First-principles data

freestanding AlN thin film with (0001) orientation and 7 cation layers derived from the wurtzite structure (P63mc), 2×2 cell, 3 OH⁻ on the positive face and 3 H⁺ on the negative face, 1 Sc substituting Al per 33 Å² cell, dopants in the outermost cation layer of the positive face
functional: r2SCAN+rVV10
remark: not checked against measurements; includes a lasting rearrangement of the host
mean effective coordination number (ECoN) of Sc: 5.1
mean Sc bond distance: 2.214 Å
mean Bader charge qB of scandium: 2.02 e
mean change of the bond vectors well away from the dopants: 0.00 Å